First-principles data

With HSE06, we obtain for Fr2TlInBr6 (space group Fm-3m) a computed band gap of 2.3 eV. With r2SCAN, we obtain for YAuIn (space group P-62m) a computed band gap of 0.0 eV. With r2SCAN, we obtain for SrYPd4In2 (space group P-6m2) a computed band gap of 0.0 eV. With HSE06, we obtain for Cs2AgCrCl6 (space group P-3m1) a computed band gap of 3.1 eV. Calculations on KLi2NpBr6 (space group R3) with HSE06 yield a computed band gap of 3.8 eV. With r2SCAN, we obtain for LaEu3Si4 (space group Pmm2) a computed band gap of 0.0 eV. Calculations on RbDy(SeO4)2 (space group P-3) with r2SCAN (remark: 4f levels left out) yield a computed band gap of 4.9 eV. With HSE06, we obtain for Sr2Cu2SeSF2 (space group P4mm) a computed band gap of 2.7 eV. Calculations on Ni2CoFe3(PO4)6 (space group R3) with r2SCAN+U yield a computed band gap of 0.0 eV. With HSE06, we obtain for Y5InSe4 (space group I4/m) a computed band gap of 0.0 eV. Calculations on LuMn2O5 (space group Pbam) with HSE06 yield a computed band gap of 3.0 eV. Calculations on GeSb (space group C2/m) with HSE06 yield a computed band gap of 0.4 eV. Calculations on PdGe12Si16P3 (space group P1) with HSE06 yield a computed band gap of 0.2 eV. With r2SCAN, we obtain for CaRuGa2 (space group Cmcm) a computed band gap of 0.0 eV. With HSE06, we obtain for Cs2UI4Br2 (space group P-1) a computed band gap of 2.6 eV. With HSE06, we obtain for Rh3PbH (space group Pm-3m) a computed band gap of 0.0 eV.